First-principles data

Within r2SCAN+rVV10, Ba₂InO₃I (P4/nmm, tetragonal) is found to have an electron effective mass in the ab plane of 0.32 m₀ and a c-axis electron effective mass of 0.64 m₀.
Within r2SCAN+U, Cs4Mn2PdF12 (I41/amd) is found to have an electron effective mass in the ab plane of 1.3 m₀.
rutile VO2 (P42/mnm) was studied in r2SCAN+U, where its electron effective mass in the ab plane equals 0.79 m₀ and its c-axis electron effective mass equals 1.3 m₀.
Ba₃YInS₆ (R3̄c, rhombohedral) was studied in r2SCAN+rVV10, where its electron effective mass in the ab plane equals 1.2 m₀ and its c-axis electron effective mass equals 0.40 m₀.
Within r2SCAN+rVV10, BaPrAgSe₂S (Cmcm, orthorhombic) is found to have a me*[100] of 0.39 m₀, an electron effective mass along [010] of 0.77 m₀ and a c-axis electron effective mass of 0.96 m₀.
AgCmTe2 (P-421m) was studied in r2SCAN+rVV10, where its electron effective mass in the ab plane equals 0.56 m₀ and its c-axis electron effective mass equals 0.65 m₀.
C18H20N4O8 (P-1) was studied in r2SCAN+rVV10, where its me* (9° from [110]) equals 2.5 m₀ and its me* (6° from [11̄0]) equals 14 m₀.
Within r²SCAN, CsBi(CO3)2 (C2/c) is found to have a me* (2° from [101̄]) of 2.5 m₀, a me* (12° from [101]) of 3.2 m₀ and an electron effective mass along [010] of 4.0 m₀.